Pt3Al (space group I4/mcm), Pd substituting for Al, 1 in 8 | PBEsol+DMFT | maximum long-time d-shell magnetic moment in the paramagnetic phase: 0.072 Bohr magnetons | highest instantaneous on-site magnetic moment of the d electrons: 0.765 Bohr magnetons
Mn2 Mo1 V12 W1 (space group I4/mmm, tetragonal) | r²SCAN | mass per unit volume: 7.929 g/cm^3 | mean nearest-neighbour distance: 2.554 Å | cell parameter a: 5.924 Å | lattice constant c: 11.95 Å | average distance from Mo to its 8 nearest neighbors: 2.601 Å | average distance from W to its 8 nearest neighbors: 2.610 Å
C1 F1 La1 N2 (space group P21/m, monoclinic) | GGA-PBEsol | cell volume per atom: 13.1 Å³ per atom
Cr1 V5 (space group P63/mmc, hexagonal) | r²SCAN | ΔH_f: 0.09 eV/atom